Computed values

r2SCAN+rVV10 gives LiAuF6 (R-3) a formation energy of -1.7 eV atom⁻¹.
r2SCAN meta-GGA predicts that Hf5 Si4 (P4₁2₁2) has a formation energy of -0.8 eV atom⁻¹.
r2SCAN meta-GGA predicts that C6 K1 Nb12 O6 (P3̄1m) has an average surface energy of the equilibrium crystal shape of 0.71 J/m2, a proportion of the equilibrium particle surface occupied by the dominant facet type of 71 %, a Wulff shape flatness of 5.25, an elongation of the crystal's equilibrium form of 1, a sphericity of the equilibrium crystal shape of 0.59 and an E_f of a 5 nm nanoparticle of -1.311 eV atom⁻¹.
G0W0 with spin-orbit coupling predicts that Cd1 Mg1 Te2 (I4̄2d) has a theoretical band gap of 2.7 eV.
r2SCAN+rVV10 predicts that the (100) surface plane of Ba2 Hf1 S6 Sn1 (P2₁/c) has an E_surf of 0.6 J/m2.
HSE06 hybrid DFT predicts that Mo3 Nb2 O14 (C2) has an atomic volume of 22 Å³ per atom.
r2SCAN meta-GGA gives alpha-rhodium sesquioxide a density ρ of 7.97 g/cc, an energy relative to competing phases of 7 meV/atom and a cohesive energy of the solid of 4.77 eV atom⁻¹. When it is measured, the density is 8.2 g/cm³ (hexagonal, 298 K).
r2SCAN+rVV10 predicts that In1 Na1 Se2 (R3̄m) has a bulk modulus K of 46 GPa.
r2SCAN meta-GGA gives K2 O9 Os2 (P2₁) an atomic volume of 16 Å³ per atom.
r2SCAN+rVV10 gives ScInSe2 (R3m) a formation energy of -1.4 eV atom⁻¹.
r2SCAN meta-GGA predicts that the (11-20) surface of Cu2Al3 (P-3m1) has an E_surf of 1.1 J/m2.
r2SCAN meta-GGA predicts that Ba1 O8 P2 Ti1 (C2/m) has an atomic volume of 14 Å³ per atom.
r2SCAN meta-GGA predicts that As4 I1 O12 Rb3 Ta2 (P2₁/c) has a theoretical lowest direct bandgap of 3.51 eV.
r2SCAN meta-GGA predicts that B1 Pb2 Ti3 Zr3 (P6̄2m) has a largest atomic magnetic moment of 0.47 μ_B, a μ_0M of 0.00 T, an absolute DOS spin polarization at E_F of 0.00 % and a lowest energy among non-FM spin configurations, referenced to FM of -5 meV per magnetic atom.
HSE06 hybrid DFT gives Cu3 Hg2 I7 (C222₁) a theoretical lowest direct bandgap of 1.54 eV.
r2SCAN meta-GGA gives a neutral Cu vacancy in Ni2CuGaAl2 (P-3m1) (Cu-rich) an E_form of -0.1 eV.
the study of a defect in HSE06 (with r2SCAN's lattice and size correction) predicts that a Ba-for-Cs substitution in Cs3 F3 K2 O8 Sr2 Ta2 (C2/m) has an E_C − E_D (HSE06) of 0.23 eV and a depth of the deepest CTL from the closest band edge (HSE06 hybrid functional) of 0.23 eV.
r2SCAN meta-GGA predicts that Be2 Ni1 Pt1 (Fm3̄m) has an atomic volume of 10 Å³ per atom.
r2SCAN meta-GGA gives PbBe4HfO7 (P63mc) a density ρ of 7.24 g/cc and a cohesive energy of the solid of 6.28 eV atom⁻¹.
r2SCAN (on a learned potential's structures, which DFT didn't relax again where its forces were small, with any size correction from that potential's own relaxations) gives Ca3LaN3 (P63/mmc) (ion: Ca, by: vacancy, directions: 1) a Ca vacancy migration barrier along the lowest-energy path of 1.00 eV.
r2SCAN meta-GGA predicts that Al1 Mg2 O5 Sc1 (Cmcm) has an atomic volume of 9 Å³ per atom.
r2SCAN meta-GGA gives alpha-calcium nitride an atomic volume of 18 Å³ per atom.
r2SCAN meta-GGA gives the (10-11) surface of Nb6Ni16Ge3As4 (R-3m) (no spin) an E_surf of 1.9 J/m2.
r2SCAN meta-GGA gives C2 Sn2 Ti3 (R3̄m) a formation energy of -0.7 eV atom⁻¹.
r2SCAN meta-GGA predicts that Br5 I14 Na2 O14 Rh1 Y14 (P1̄) has a shear modulus of 18 GPa and a Young's modulus of 45 GPa.
r2SCAN meta-GGA predicts that As1 Ga1 Ge15 Hf7 O48 (P1) has a magnetization M of 0.0 μ_B/atom.
r2SCAN+rVV10 predicts that Ag3 Sb1 Te4 (C2/m) has a formation energy of -0.1 eV atom⁻¹.
HSE06 hybrid DFT predicts that Bi2CdSe4 (Fd-3m) has a theoretical lowest direct bandgap of 1.81 eV.
r2SCAN meta-GGA gives As1 Ca1 Pt1 Sr2 Te2 (P6₃/mmc) a formation energy of -1.6 eV atom⁻¹.
r2SCAN meta-GGA predicts that Al2 C2 Sr1 (Amm2) has a shear modulus of 52 GPa and a Young's modulus of 134 GPa.
r2SCAN+rVV10 predicts that the (001) surface plane of As7 In8 N1 S32 (P4̄) has an E_surf of 0.4 J/m2.
r2SCAN+rVV10 predicts that In4As3S (I-42m) has an atomic volume of 29 Å³ per atom.